Crystal, Space group, Case, Functional, Remark, Result
trigonal CsKPdSi₂, P3m1, using the CsRbPdSi₂ cell parameters, LMBJ, doubtful, reciprocal of the direction-averaged inverse hole effective mass 0.705 m_0
tetragonal Sr₅Ge₃O₈, I4mm, -, mBJ, -, reciprocal of the direction-averaged inverse hole effective mass 1.076 m_0; median optical excitation energy 7.091 eV
monoclinic SnCd₃S₄, Pm, -, PBEsol+D3(BJ), -, reciprocal of the direction-averaged inverse hole effective mass 0.871 m_0
tetragonal C₈H₃₂N₄O₁₆P₄, I4̄, at p = 4 GPa, PBEsol+D3, -, reciprocal of the direction-averaged inverse hole effective mass 5.491 m_0
rhombohedral Ag₃NO₃Se, R3c, -, PBEsol, -, reciprocal of the direction-averaged inverse hole effective mass 1.396 m_0
Li2O, Pnma, +3% biaxial strain in the (100) plane, GLLB-SC, -, reciprocal of the direction-averaged inverse hole effective mass 1.844 m_0
orthorhombic Lu₂SSe₂, Immm, -, mTASK, -, reciprocal of the direction-averaged inverse hole effective mass 0.439 m_0
triclinic ordered Hf₀.₁₂₅Ti₀.₈₇₅O₂, P1, +2% uniaxial deformation along [001], PBEsol, -, "reciprocal of the direction-averaged inverse hole effective mass 1.498 m_0; ΔE vs. the undeformed cell 2.168 meV/atom; σ (uniaxial, tension positive) 3.407 GPa"
Al2PAs, Pmn21, -2.4% uniaxial strain along [010], OFR2, -, reciprocal of the direction-averaged inverse hole effective mass 0.403 m_0
rhombohedral GaAl₄P₂As₃, R3m, "[112̄0], [0001] shear strain component = +5.4%", PBEsol, -, reciprocal of the direction-averaged inverse hole effective mass 0.237 m_0; ΔE vs. the undeformed cell 7.453 meV/atom; σ_shear 2.022 GPa
Zn4S2SeTe, P3m1, -1% uniaxial strain along [0001], r²SCAN, -, "reciprocal of the direction-averaged inverse hole effective mass 0.331 m_0; ΔE vs. the undeformed cell 0.916 meV/atom; σ (uniaxial, tension positive) -1.138 GPa"
monoclinic C₂H₆O₆, P2₁/c, at p = 1.5 GPa, LDA, -, reciprocal of the direction-averaged inverse hole effective mass 1.699 m_0
monoclinic C₄H₃BrN₂, P2₁/c, at p = 3 GPa, r²SCAN+D4, -, reciprocal of the direction-averaged inverse hole effective mass 1.458 m_0
rhombohedral InGa₆As₇, R3m, -, r²SCAN, -, reciprocal of the direction-averaged inverse hole effective mass 0.143 m_0
triclinic C₁₈H₈B₂N₄O₄, P1̄, -, EV93, doubtful, reciprocal of the direction-averaged inverse hole effective mass 1.240 m_0
trigonal TiSn₂S₄Se₂, P3̄m1, -, r²SCAN+D3(BJ), -, reciprocal of the direction-averaged inverse hole effective mass 0.467 m_0
ZnGeO₃ ilmenite, -, "[11̄00], [0001] shear strain component = +1.5%", LDA, doubtful, reciprocal of the direction-averaged inverse hole effective mass 2.362 m_0
monoclinic MnPtO₄, C2/m, -, rev-vdW-DF2, -, reciprocal of the direction-averaged inverse hole effective mass 2.311 m_0; maximum atom-resolved spin moment 2.833 Bohr magnetons
monoclinic C₄Se₆, P2₁/c, -, r²SCAN+D3(BJ), -, reciprocal of the direction-averaged inverse hole effective mass 1.423 m_0
MgB4, Pnma, +2.4% biaxial strain in the (100) plane, GLLB-SC, -, reciprocal of the direction-averaged inverse hole effective mass 0.362 m_0
triclinic Bi₂SbAsS₆Se₂, P1, using the In₂SbAsS₆Se₂ cell parameters, r²SCAN, -, reciprocal of the direction-averaged inverse hole effective mass 0.702 m_0
trigonal Ga₃B₅N₇P, P3m1, -, SG4, doubtful: the gap is so narrow that the bands may be inverted, reciprocal of the direction-averaged inverse hole effective mass 0.341 m_0
tetragonal CuAl₃As₂Te₂, P4̄m2, -, HSE06, doubtful, reciprocal of the direction-averaged inverse hole effective mass 0.329 m_0
Sr2CuGaO3S, P4/nmm, +3.6% shear strain between [001] and [110], PBEsol, -, reciprocal of the direction-averaged inverse hole effective mass 0.859 m_0; ΔE vs. the undeformed cell 3.459 meV/atom; σ_shear 2.141 GPa
monoclinic C₄H₆N₆S₃, C2/c, -, LDA, -, reciprocal of the direction-averaged inverse hole effective mass 1.900 m_0
ZnHfO3, R-3, -, HSE06, doubtful, reciprocal of the direction-averaged inverse hole effective mass 1.489 m_0
triclinic C₁₇H₂₂B₁₀, P1̄, -, TASK, doubtful, reciprocal of the direction-averaged inverse hole effective mass 7.614 m_0
HfNb2WO10, P4, at 10 GPa, AM05, doubtful, reciprocal of the direction-averaged inverse hole effective mass 0.575 m_0
trigonal ZrTi₂Pt₃Si₃, P3m1, "biaxial ε_∥ = +2%, (0001) plane", vdW-DF-C09, -, reciprocal of the direction-averaged inverse hole effective mass 0.645 m_0
triclinic C₆H₈F₄Hg₂N₂, P1̄, -, r²SCAN+D3(BJ), doubtful, reciprocal of the direction-averaged inverse hole effective mass 1.795 m_0
orthorhombic Cs₂SeS₂, Cmc2₁, -, PBEsol, -, reciprocal of the direction-averaged inverse hole effective mass 2.250 m_0
tetragonal Sr₃Al₂O₆, I4/mmm, "+2.4% (100) biaxial strain, out-of-plane dimension fixed", PBEsol+D3(BJ), -, reciprocal of the direction-averaged inverse hole effective mass 1.067 m_0